First-principles data

compound & space group & system & method & result \\
\hline
WMo2N3 & P-3m1 & - & PET-OMAD-S (machine-learned potential) & formation energy -0.55 eV/atom \\
Ca2SiCO6 & R32 & - & PBE & shear modulus (Hill average) 30.15 GPa; Young's modulus (Hill average) 78.88 GPa; elastic constant C11 140.9 GPa; elastic constant C12 56.59 GPa; elastic constant C13 44.17 GPa \\
zincblende Si0.5Ge0.5 & - & biaxially strained by +1.5% in the (001) plane & Tersoff (force field) & volume 21.6 Å³/atom \\
Li4ZrCO6 & C2 & - & r²SCAN & density 2.880 g/cm³; mean distance to the nearest neighbour 1.688 Å; lattice constant a 10.20 Å; lattice constant b 5.324 Å; lattice constant c 5.861 Å; β of the conventional cell 124.7 ° \\
Cs4BiSbCl12 & P-3m1 & - & PBE & density 3.117 g/cm³; mean distance to the nearest neighbour 2.777 Å; lattice constant a 7.690 Å; lattice constant c 13.40 Å; mean distance from the Sb site to its 6 nearest neighbours 2.417 Å \\
γ-indium monoselenide & - & uniaxially strained by +2.25% along [11-20] & PET-MAD-S 1.6+D3(BJ) (machine-learned potential) & lowest optical phonon at the zone centre (negative if imaginary) 36.13 cm⁻¹ \\
Mn2NiCuSb2 & R3m & +1.6% [0001] uniaxial strain, lateral dimensions fixed & PBEsol & mean distance to the nearest neighbour 2.547 Å; shortest distance from Sb to its first shell of neighbours 2.546 Å; longest distance from Sb to its first shell of neighbours 2.954 Å \\
LaNiZn & P-62m & - & LDA & formation energy -0.32 eV/atom \\